formula & system & theory & remark & ²H NMR quadrupolar coupling parameter C_Q [MHz] & electric field gradient asymmetry parameter \\
\hline
indium gallium oxide (amorphous, 1 In per 1 Ga) & H atom (of a hydroxyl; nearest O at 0.976 and 1.96 Å; its O has In at 2.18 Å (which has 5 O), In at 2.18 Å (6 O), In at 2.39 Å (6 O)) at interstitial H (charge +1; as a hydroxyl; nearest metals In at 2.5 Å, In at 2.6 Å, In at 2.7 Å, Ga at 2.8 Å and Ga at 2.8 Å) & LAK on r2SCAN geometries & such values missed their lab check, which had only other elements; a learned potential made the glass; includes a lasting rearrangement of the glass & 0.261 & 0.06 \\
underdense amorphous InGaZnO$_4$ of density 5.24 g/cm³ & H atom (neighbours Zn at 1.72 Å (which has 3 O), In at 1.84 Å (4 O); nearest O at 2.89 and 2.90 Å) at an O vacancy holding two H (charge 0; as two H on metals; the missing O was bonded to 1 In, 1 Ga and 1 Zn; nearest metals Ga at 1.7 Å, Zn at 2.0 Å, In at 2.6 Å, Zn at 3.0 Å and In at 3.6 Å) & r2SCAN & such values missed their lab check, which had only other elements; a learned potential made the glass; includes a lasting rearrangement of the glass & 0.064 & 0.30 \\